Within DFT-r2SCAN, an In atom (bonded to 5 O; 3.20 Å from the defect) at an O vacancy holding one H (charge -1; as H on metal; the missing O was bonded to 1 In, 1 Ga and 1 Zn; nearest metals In at 1.6 Å, Ga at 1.7 Å, Zn at 2.5 Å, Zn at 2.7 Å and Ga at 3.7 Å) in amorphous InGaZnO4 (remark: such values missed their lab check, which had only other elements; a learned potential made the glass; metals trap two of the electrons, and in HSE06 such forms are almost never as stable as charge +1) is found to have a quadrupole coupling C_Q of ¹¹⁵In of -224 MHz and a field-gradient asymmetry η of 0.40.

Within HSE06 on r²SCAN geometries, an In atom (bonded to 5 O; 3.54 Å from the defect) at an O vacancy holding two H (charge +2; as one H on metal and a hydroxyl; the missing O was bonded to 3 In; nearest metals In at 1.8 Å, In at 2.5 Å, In at 2.7 Å, Zn at 3.3 Å and In at 3.5 Å) in a-InGaZnO (In:Ga:Zn = 3:1:1) (remark: such values missed their lab check, which had only other elements; a learned potential made the glass) is found to have a quadrupole coupling C_Q of ¹¹⁵In of -275 MHz.

An In atom (bonded to 6 O at 2.07 to 2.52 Å) in amorphous In-Ga-O with In:Ga = 1:1 (defect-free, quenched sample 2) was studied in DFT-r2SCAN (remark: such values missed their lab check, which had only other elements; a learned potential made the glass), where its quadrupole coupling C_Q of ¹¹⁵In equals 150 MHz and its field-gradient asymmetry η equals 0.09.

An In atom (bonded to 5 O; 3.13 Å from the defect) at an O vacancy (charge 0; the missing O was bonded to 3 In; nearest metals In at 1.9 Å, In at 2.4 Å, In at 3.1 Å, In at 3.7 Å and In at 3.8 Å) in amorphous In2O3 was studied in DFT-r2SCAN (remark: such values missed their lab check, which had only other elements; a learned potential made the glass; the structure isn't a minimum in HSE06; it may ionize in a larger cell; includes a lasting rearrangement of the glass), where its quadrupole coupling C_Q of ¹¹⁵In equals 328 MHz and its field-gradient asymmetry η equals 0.85.

Within LAK on r²SCAN geometries, an In atom (bonded to 6 O; 3.83 Å from the defect) at interstitial H (charge +1; as a hydroxyl; nearest metals Ga at 2.4 Å, In at 2.5 Å, Ga at 2.5 Å, Zn at 2.6 Å and Ga at 2.9 Å) in a-InGaZnO (In:Ga:Zn = 2:2:1) (remark: such values missed their lab check, which had only other elements; a learned potential made the glass) is found to have a quadrupole coupling C_Q of ¹¹⁵In of 232 MHz.

Within DFT-r2SCAN, an In atom (bonded to 6 O; 3.86 Å from the defect) at an O vacancy (charge 0; the missing O was bonded to 1 In, 1 Ga and 2 Zn; nearest metals In at 1.5 Å, Ga at 1.8 Å, Zn at 1.8 Å, Zn at 2.8 Å and Ga at 3.7 Å) in a-InGaZnO (In:Ga:Zn = 2:1:1) (remark: such values missed their lab check, which had only other elements; a learned potential made the glass) is found to have a quadrupole coupling C_Q of ¹¹⁵In of 148 MHz and a field-gradient asymmetry η of 0.32.

Within HSE06 on r²SCAN geometries, an In atom (bonded to 6 O at 2.08 to 2.25 Å) in a-InGaZnO (In:Ga:Zn = 1:3:2) (defect-free, quenched sample 7) (remark: such values missed their lab check, which had only other elements; a learned potential made the glass) is found to have a quadrupole coupling C_Q of ¹¹⁵In of 199 MHz.

Within LAK on r²SCAN geometries, an In atom (bonded to 6 O; 3.25 Å from the defect) at an O vacancy (charge 0; the missing O was bonded to 3 In; nearest metals In at 1.9 Å, In at 2.5 Å, In at 2.5 Å, In at 3.1 Å and In at 3.3 Å) in amorphous In-Zn oxide (In:Zn = 5:1) (remark: such values missed their lab check, which had only other elements; a learned potential made the glass; it may ionize in a larger cell) is found to have a quadrupole coupling C_Q of ¹¹⁵In of 184 MHz.

Within LAK on r²SCAN geometries, an In atom (bonded to 5 O; 3.09 Å from the defect) at an O vacancy holding one H (charge +1; as H on metal; the missing O was bonded to 1 In and 3 Zn; nearest metals Zn at 1.9 Å, Zn at 2.0 Å, Zn at 2.1 Å, Zn at 2.7 Å and In at 3.0 Å) in amorphous In-Zn-O with In:Zn = 1:1 (remark: such values missed their lab check, which had only other elements; a learned potential made the glass; includes a lasting rearrangement of the glass; the sign means little, as η is near 1) is found to have a quadrupole coupling C_Q of ¹¹⁵In of 202 MHz.

An In atom (bonded to 6 O; 3.35 Å from the defect) at interstitial H (charge -1; as H on metal; nearest metals In at 1.9 Å, In at 1.9 Å, In at 2.5 Å, In at 2.8 Å and Zn at 3.3 Å) in amorphous In-Ga-Zn oxide (In:Ga:Zn = 5:1:3) was studied in HSE06 on r²SCAN geometries (remark: such values missed their lab check, which had only other elements; a learned potential made the glass; usually not the lowest form at this charge), where its quadrupole coupling C_Q of ¹¹⁵In equals -190 MHz.

Within HSE06 on r²SCAN geometries, an In atom (bonded to 5 O; 3.31 Å from the defect) at an O vacancy holding two H (charge 0; as two H on metals; the missing O was bonded to 2 In and 2 Ga; nearest metals Ga at 2.1 Å, In at 2.1 Å, Ga at 2.2 Å, In at 2.5 Å and Ga at 3.3 Å) in amorphous In-Ga-O with In:Ga = 3:1 (remark: such values missed their lab check, which had only other elements; a learned potential made the glass) is found to have a quadrupole coupling C_Q of ¹¹⁵In of -242 MHz.

An In atom (bonded to 5 O at 2.05 to 2.36 Å) in a-InGaZnO (In:Ga:Zn = 2:3:1) (defect-free, quenched sample 1) was studied in DFT-r2SCAN (remark: such values missed their lab check, which had only other elements; a learned potential made the glass), where its quadrupole coupling C_Q of ¹¹⁵In equals -258 MHz and its field-gradient asymmetry η equals 0.72.

An In atom (bonded to 6 O at 2.12 to 2.39 Å) in amorphous In-Zn oxide (In:Zn = 2:1) (defect-free, quenched sample 1) was studied in HSE06 on r²SCAN geometries (remark: such values missed their lab check, which had only other elements; a learned potential made the glass), where its quadrupole coupling C_Q of ¹¹⁵In equals -174 MHz.

Within LAK on r²SCAN geometries, an In atom (bonded to 5 O; to 6 O without the defect; 3.90 Å from the defect) at an O vacancy holding one H (charge +1; as H on metal; the missing O was bonded to 1 In, 1 Ga and 2 Zn; nearest metals Ga at 1.7 Å, In at 2.2 Å, Zn at 2.9 Å, Zn at 3.0 Å and Zn at 3.0 Å) in amorphous In-Ga-Zn oxide (In:Ga:Zn = 3:1:2) (remark: such values missed their lab check, which had only other elements; a learned potential made the glass; includes a lasting rearrangement of the glass) is found to have a quadrupole coupling C_Q of ¹¹⁵In of -399 MHz.

Within r²SCAN with semicore states, an In atom (bonded to 4 O at 2.02 to 2.17 Å) in amorphous In-Ga-Zn oxide (In:Ga:Zn = 2:1:2) (defect-free, quenched sample 2) (remark: such values missed their lab check, which had only other elements; a learned potential made the glass) is found to have a quadrupole coupling C_Q of ¹¹⁵In of 377 MHz.

Within DFT-r2SCAN, an In atom (with a share of the trapped electrons; neighbours O at 2.06, 2.11 and 2.41 Å; nearest metal Zn at 2.57 Å; 2.63 Å from the defect) at interstitial H (charge -1; as a hydroxyl; nearest metals Zn at 2.4 Å, Zn at 2.4 Å, In at 2.6 Å, Zn at 2.7 Å and Zn at 2.7 Å) in a-InGaZnO (In:Ga:Zn = 1:3:6) (remark: such values missed their lab check, which had only other elements; a learned potential made the glass; metals trap two of the electrons, and in HSE06 such forms are almost never as stable as charge +1) is found to have a quadrupole coupling C_Q of ¹¹⁵In of 437 MHz and a field-gradient asymmetry η of 0.08.

Within HSE06 on r²SCAN geometries, an In atom (bonded to 5 O and 1 H; to 5 O without the defect; 1.98 Å from the defect) at interstitial H (charge -1; as H on metal; nearest metals In at 1.9 Å, In at 2.0 Å, Ga at 2.8 Å, Ga at 3.0 Å and In at 3.1 Å) in a-InGaZnO (In:Ga:Zn = 10:1:1) (remark: such values missed their lab check, which had only other elements; a learned potential made the glass; usually not the lowest form at this charge) is found to have a quadrupole coupling C_Q of ¹¹⁵In of 179 MHz.